* WGe2 in Pnma: r²SCAN with spin–orbit coupling (remark: The undoped crystal's own electrons and holes change the coefficient by 10 μV/K or more up to 10²¹ per cm³ at 300 K, up to 10²¹ at 600 K and up to 10²¹ at 900 K, and the second set's often at heavier doping and lower temperature too. Those values hang on the overlap, and on giving electrons and holes the same relaxation time. HSE06 gives these bands no gap) σ<sub>a</sub>/τ (undoped, 300 K) 30 ×10¹⁸ per Ω m s, σ<sub>a</sub>/τ (undoped, 600 K) 34 ×10¹⁸ per Ω m s, σ<sub>a</sub>/τ (undoped, 900 K) 39 ×10¹⁸ per Ω m s, intrinsic b-axis conductivity normalised by the relaxation time τ at room temperature 51 ×10¹⁸ per Ω m s, intrinsic b-axis conductivity normalised by the relaxation time τ at 600 K 54 ×10¹⁸ per Ω m s, intrinsic b-axis conductivity normalised by the relaxation time τ at 900 K 57 ×10¹⁸ per Ω m s
* Sr<sub>2</sub>MnO<sub>3</sub>F in P4/nmm, #129, at 300 K: r²SCAN+U cubic anharmonic force as a percentage of the harmonic force at classical thermal displacements 16, percent of heat-carrying phonon scattering due to four-phonon processes 18, tunnelling contribution as a percentage of thermal conductivity 16
* V2Cr2C3 in C2/m: r2SCAN Δa/a<sub>0</sub> in percent at a ΔV/V<sub>0</sub> of 1% 0.35, relative change in lattice constant b (%) for a volume expansion of 1% 0.32, percentage change in lattice constant c for a volume change of 1% 0.36
* BaYAuTe<sub>3</sub> in Cmcm, #63: r²SCAN+rVV10 and r²SCAN vibrational frequency with the highest IR intensity 121 1/cm, integrated intensity of the strongest infrared absorption band 403 km/mol, sum of infrared (IR) band intensities 1180 km/mol, largest ω<sub>LO</sub> among the polar modes 180 1/cm